Computed values

Crystal & System & Theory & Remark & Equilibrium charge state for E_F = E_VBM of a-InGaZnO4 [e] & Stable charge state at the CBM of amorphous InGaZnO4 [e] \\
\hline
C replacing O, plus added H, near the interface of an amorphous SiO2 layer on amorphous InGaZnO4 & at a depth of 1.7 Å in amorphous InGaZnO4 from interface 1 & TASK & one site in one model; shallow levels aren't counted; the passivant doesn't stay bonded at the defect; a nearby site is lower; a lower state of another sort isn't counted; includes a wider rearrangement of the stack; its depth differs with its charge & 7 & -1 \\